Simulation summary

At the DFT-r2SCAN level, the C_O defect in m-ZrO2 (O site with 3 Zr ligands, mean bond length 2.09 Å, net spin moment 1 μB when the charge is +3 and 2 μB when it is +2) (remark: it has rearranged away from the named sites; one charge is never the lowest (negative U); the spin is unsure; the host also self-traps holes; such energies were too low in their lab check) shows an E_em^vert (h⁺ capture, initial q = +2) of 0.37 eV.
According to HISS, the P_C-C_i complex in 4H-SiC (at a hexagonal (h) C lattice site, total spin moment 0 μB in the +1 charge state and 1 μB in the 0 charge state) (remark: may be a broken-symmetry spin state; it has rearranged away from the named sites; such values missed their lab check) has an E_em^vert (e⁻ capture, initial q = +1) of 0.46 eV, a vertical optical transition energy for electron ionization at q = 0 of 2.58 eV, an E_em^vert (h⁺ capture, initial q = 0) of 1.11 eV and a vertical hole photoionization energy of the defect in charge state +1 of 3.23 eV.
According to DFT-HSE06, B on Ga's site next to a vacancy of N in wurtzite GaN [P63mc] (net spin 1 μB at charge +2 and 0 μB at charge +1, in a metastable form at charge +1) (remark: one charge is never the lowest (negative U); such energies were too low in their lab check) has an E_em^vert (e⁻ capture, initial q = +2) of 1.49 eV and a vertical hole photoionization energy of the defect in charge state +2 of 1.72 eV.
At the DD-r2SCAN level, the Mg_Hf-H_i complex in monoclinic HfO2 [#14] (spin magnetic moments of 1 and 0 μB in charge states -2 and -3, respectively, metastable in charge state -2) (remark: one charge is never the lowest (negative U); the pair isn't bound at some charges; the host also self-traps holes; such values missed their lab check) shows an E_em^vert (h⁺ capture, initial q = -3) of 1.81 eV.
At the DD-r2SCAN level, the Ca_Ga-Va_Ga complex in monoclinic Ga2O3 (Ga sites with 4 O at avg. 1.84 Å and 6 O at avg. 2.00 Å, spin moment 2 μB for charge +2 and 1 μB for charge +1, metastable state at charges +2 and +1) (remark: one charge is never the lowest (negative U); the same atoms are lower as another defect; may be a broken-symmetry spin state; such values missed their lab check) shows an E_em^vert (e⁻ capture, initial q = +2) of 3.30 eV.
According to DD-r2SCAN, Ge on Hf's site in HfSiO4 [I41/amd] (net spin 0 μB at charge 0 and 1 μB at charge -1) (remark: one charge is never the lowest (negative U); such values missed their lab check) has an E_em^vert (e⁻ capture, initial q = 0) of 1.82 eV, a vertical optical transition energy for electron ionization at q = -1 of 5.39 eV, an E_em^vert (h⁺ capture, initial q = -1) of 3.19 eV and a vertical hole photoionization energy of the defect in charge state 0 of 6.76 eV.
According to HISS, the F_O-Mg_Si complex in α-quartz SiO2 [#154] (net magnetization 1 μB (q = +2), 0 μB (q = +1)) (remark: it has rearranged away from the named sites; such values missed their lab check) has an E_em^vert (e⁻ capture, initial q = +2) of 6.07 eV and a vertical hole photoionization energy of the defect in charge state +2 of 2.90 eV.
At the DD-r2SCAN level, the Ge_La defect in A-type La2O3 (net magnetization 0 μB (q = -1), 1 μB (q = -2)) (remark: one charge is never the lowest (negative U); the host also self-traps holes; such values missed their lab check) shows an E_em^vert (h⁺ capture, initial q = -2) of 3.20 eV.
According to DD-r2SCAN, Na on In's site in zinc-blende InP [F-43m] (net spin 1 μB at charge -1 and 0 μB at charge -2) (remark: such values missed their lab check) has an E_em^vert (e⁻ capture, initial q = -1) of 0.61 eV and a vertical hole photoionization energy of the defect in charge state -1 of 0.87 eV.
According to HISS, the Mg_Al-H_i complex in α-Al2O3 [#167] (net magnetization 2 μB (q = +2), 1 μB (q = +1)) (remark: it has rearranged away from the named sites; one charge is never the lowest (negative U); such values missed their lab check) has an E_em^vert (e⁻ capture, initial q = +2) of 6.75 eV and a vertical hole photoionization energy of the defect in charge state +2 of 2.70 eV.
At the DD-r2SCAN level, the H_i defect in bromellite (BeO) (net magnetization 1 μB (q = 0), 0 μB (q = -1)) (remark: one charge is never the lowest (negative U); such values missed their lab check) shows an E_em^vert (e⁻ capture, initial q = 0) of 3.01 eV, a vertical optical transition energy for electron ionization at q = -1 of 8.40 eV, an E_em^vert (h⁺ capture, initial q = -1) of 3.32 eV and a vertical hole photoionization energy of the defect in charge state 0 of 8.70 eV.
At the DFT-HSE06 level, the Si_Y defect in cubic Y2O3 [#206] (Y site with 6 O ligands, mean bond length 2.28 Å, net spin moment 1 μB when the charge is +2 and 0 μB when it is +1) (remark: such energies were too low in their lab check) shows an E_em^vert (e⁻ capture, initial q = +2) of 3.66 eV.
According to HISS, the Ca_Al-Va_N complex in AlN (net magnetization 1 μB (q = +1), 0 μB (q = 0)) (remark: such values missed their lab check) has an E_em^vert (e⁻ capture, initial q = +1) of 2.96 eV, a vertical optical transition energy for electron ionization at q = 0 of 5.64 eV, an E_em^vert (h⁺ capture, initial q = 0) of 0.98 eV and a vertical hole photoionization energy of the defect in charge state +1 of 3.66 eV.
According to DFT-HSE06, the Sn_Si-Zn_Si complex in Si (net magnetization 1 μB (q = -1), 0 μB (q = -2)) (remark: such energies were too low in their lab check) has an E_em^vert (e⁻ capture, initial q = -1) of 0.05 eV, a vertical optical transition energy for electron ionization at q = -2 of 0.33 eV, an E_em^vert (h⁺ capture, initial q = -2) of 0.80 eV and a vertical hole photoionization energy of the defect in charge state -1 of 1.08 eV.
At the DFT-HSE06 level, the Li_C defect in C [#227] (net magnetization 2 μB (q = +1), 3 μB (q = 0)) (remark: the spin is unsure; such energies were too low in their lab check) shows an E_em^vert (e⁻ capture, initial q = +1) of 3.96 eV, a vertical optical transition energy for electron ionization at q = 0 of 4.53 eV, an E_em^vert (h⁺ capture, initial q = 0) of 0.76 eV and a vertical hole photoionization energy of the defect in charge state +1 of 1.34 eV.
At the DFT-r2SCAN level, Zn on Mg's site in MgO [Fm-3m] (net spin 1 μB at charge +1 and 0 μB at charge 0) (remark: one charge would lose its carrier to a band; such energies were too low in their lab check) shows an E_em^vert (e⁻ capture, initial q = +1) of 5.26 eV and a vertical hole photoionization energy of the defect in charge state +1 of 0.43 eV.